Calculated properties

Calculations on the trigonal RaCa2As2 (10-11) surface [P-3m1] (11.2 Å film) with MVS yield an electron affinity of 1.38 eV.